Calculated properties

According to r2SCAN+SOC, Ag₂Te₃ [Immm, orthorhombic] (remark: doubtful: it includes the strain energy of another functional's geometry) has a formation energy of 0.0 eV/atom.

According to TPSS, YBiSb₄O₈BrCl [I4mm, tetragonal] has a volume of 16 Å³/atom.

At the SOGGA11 level, a Ni dopant on a Cu site (Ni_Cu) (next to 3 Al, 3 Co, 1 Cu and 4 Hf) in Hf₂CoCu₃Al₂ [P3m1, trigonal] (1-in-12 replacement) shows a density of states within about 0.4 eV of the Fermi level of 0.527 states/eV per atom.

According to HSE12s, FeCoGa [I4mm, tetragonal] has a density of states within about 0.2 eV of the Fermi level of 0.384 states/eV per atom, a spin polarisation near the Fermi level of -54.80 % and a largest spin moment on one atom of 3.307 μB.